When Al2NP in P3m1 is calculated with DFT-PBE, the modulus of rigidity (Hill average) is 56.76 GPa, the E_Hill is 145.5 GPa, the stiffness matrix element C11 is 179.2 GPa, the stiffness matrix element C12 is 76.85 GPa, the stiffness matrix element C13 is 61.53 GPa and the stiffness matrix element C33 is 248.4 GPa. When triclinic CoCsAs3O9 in P1 is calculated with PBE+U, the formation energy from the elements is -1.71 eV per atom. We ran PET-MAD-S 1.6 (machine-learned potential) on monoclinic Al3B5N4As4 in Cm (remark: without LO-TO splitting) and found that its highest optical phonon frequency at Γ is 1475 cm^-1. We ran PBEsol+D3(BJ) on orthorhombic PbSn2Si in Pmm2 (biaxial ε∥ = -1.5%, (001) plane) and found that its theoretical bandgap is 0.00 eV. When KCuCl3 in Pm-3m is calculated with WC, the theoretical bandgap is 0.00 eV. When Na2SiO3 in Cmc21 (-1.2% biaxial strain in the (010) plane) is calculated with HSE06@PBE, the theoretical Eg (direct) is 6.050 eV. We ran hybrid DFT (HSE06) on tetragonal NiK2O2 in I4/mmm (biaxial ε∥ = -3%, (001) plane) and found that its maximum local spin moment is 1.412 μB. When rhombohedral SiGe in R-3m (ε = +2% along [11-20], all other strain components zero) is calculated with GLLB-SC, the theoretical Eg (direct) is 0.953 eV. When tetragonal Co7Cu in P4/mmm is calculated with PET-OMat-S (machine-learned potential), the V/N is 11.0 Å³ per atom. We ran r2SCAN+rVV10 on hexagonal MoW3Te8 in P-6m2 and found that its formation energy from the elements is -0.14 eV per atom. We ran DFT (r2SCAN) on cubic barium yttrium niobate in Fm-3m (biaxial ε∥ = +1%, (111) plane) and found that its frequency of the lowest Γ-point optical mode (negative values denote imaginary frequencies) is -77.16 cm^-1. When monoclinic Cu7TlO4 in P2/m is calculated with MACE-MPA-0+D3(BJ) (machine-learned potential), the V/N is 14.1 Å³ per atom. We ran PET-OMat-S+D3(BJ) (machine-learned potential) on orthorhombic W2Se3Te in Pmm2 and found that its frequency of the lowest Γ-point optical mode (negative values denote imaginary frequencies) is 20.98 cm^-1. When trigonal Al3P2As in P3m1 is calculated with DFT (LDA), the bulk modulus K is 84 GPa. When orthorhombic Sn2ScKO6 in Pmm2 is calculated with MACE-MPA-0 (machine-learned potential), the formation energy from the elements is -2.12 eV per atom. We ran DFT-PBE on FeCo3S8 in R-3 (-1% biaxial strain in the (0001) plane) and found that its a-axis length is 7.665 angstrom, its c-axis lattice parameter is 9.554 angstrom, its volumetric mass density is 5.013 g/cm3, its average nearest-neighbor distance ⟨dNN⟩ is 2.207 angstrom, its shortest S–X distance (X in the first shell) is 2.169 angstrom and its longest S–neighbour distance in the first coordination sphere is 2.304 angstrom. We ran DFT-PBE on rhombohedral V2Te3 in R-3 (biaxial ε∥ = -1%, (0001) plane) and found that its electronic density of states near the Fermi level (within about 0.2 eV) is 1.024 states/eV per atom, its spin polarization near EF is 86.12 %, its maximum local spin moment is 2.001 μB, its E(ε) − E(0) is 1.364 meV atom⁻¹ and its mean in-plane stress (negative in compression) is -0.835 GPa. We ran DFT (LDA) on tetragonal Fe3Mn in P4/mmm and found that its formation energy from the elements is 0.05 eV per atom. When rhombohedral ScInO3 in R32 is calculated with DFT-PBE, the modulus of rigidity (Hill average) is 67.11 GPa, the E_Hill is 177.1 GPa, the stiffness matrix element C11 is 274.1 GPa, the stiffness matrix element C12 is 139.3 GPa and the stiffness matrix element C13 is 108.2 GPa. We ran DFT (r2SCAN) on MgGeN2 in R3m (remark: without LO-TO splitting) and found that its highest optical phonon frequency at Γ is 837 cm^-1. We ran HSE06@PBE on trigonal Bi2Mg2Ca in P-3m1 and found that its theoretical bandgap is 1.17 eV. We ran DFT-PBE on hexagonal NbTaC2 in P-6 (P = 10 GPa) and found that its relative volume change is -3.867 %. We ran DFT-PBE on tetragonal NiPtFeCr in P4mm and found that its theoretical bandgap is 0.00 eV. We ran DFT-PBE on orthorhombic Ni2CoFe3 in Pmmm and found that its net magnetization is 1.77 μ_B/atom.